Q: What does r²SCAN give for TaN (space group P-6m2) (WC structure, uniaxial tensile stress along [0001] superimposed on a constant 2 GPa hydrostatic tension, stress and strain measured from the hydrostatically prestressed state) (remark: past the first instability in r2SCAN)?
A: The Ta-N bond length (most elongated bond of this type) under a tensile strain of 32.5% is 2.540 Å, the Ta-N bond length (most elongated bond of this type) under a tensile strain of 35% is 2.568 Å and the Ta-N bond length (most elongated bond of this type) under a tensile strain of 37.5% is 2.594 Å.